DD-r²SCAN predicts that a Hᵢ-Sn(Hf) pair in monoclinic hafnium dioxide [P2₁/c] (total magnetization (μB): 0 for q = -1, 1 for q = -2, metastable minimum for q = -2) (remark: one charge is never the lowest (negative U); the pair isn't bound at some charges; the host also self-traps holes; such values missed their lab check) has an Eem for hole capture at q = -2 (vertical, if radiative) of 4.32 eV. HISS predicts that a V(In)-Al(Zn) pair in IGZO [P2/m] (cation-ordered structure, In site coordinated by 6 O, average distance 2.19 Å, total magnetic moment 1 μB for q = -1 and 0 μB for q = -2) (remark: such values missed their lab check) has a vertical emission energy for radiative electron capture at charge state -1 of 0.79 eV, a vertical photoionisation energy for electron release from charge state -2 of 3.45 eV, an Eem for hole capture at q = -2 (vertical, if radiative) of 0.60 eV and a vertical photoionisation energy for hole release from charge state -1 of 3.25 eV.